First-principles data

* C-type Y2O3, point defect H_i, net charge +1 e: r2SCAN (remark: such values missed their lab check) initial-state O 1s binding-energy shift from the perfect crystal (one atom 3.7 Å from the defect's centre) 0.41 eV, initial-state O 1s binding-energy shift from the perfect crystal (one atom 3.9 Å from the defect's centre) 0.37 eV, initial-state O 1s binding-energy shift from the perfect crystal (one atom 4.1 Å from the defect's centre) 0.39 eV
* monoclinic InGaZnO4 [P2/m, No. 10], (V_In + Hf_In) complex, Ga/Zn row ordering, q = -2, In site with 6 O neighbors at 2.15–2.21 Å plus In site with 6 O neighbors at 2.17–2.23 Å: r2SCAN (remark: such values missed their lab check) initial-state O 1s binding-energy shift from the perfect crystal (mean over 2 atoms 3.6 Å from the defect's centre) -0.51 eV, initial-state O 1s binding-energy shift from the perfect crystal (one atom 3.8 Å from the defect's centre, the lower in value of 2 sorts there) -1.69 eV, initial-state O 1s binding-energy shift from the perfect crystal (one atom 3.8 Å from the defect's centre, the higher in value of 2 sorts there) -1.46 eV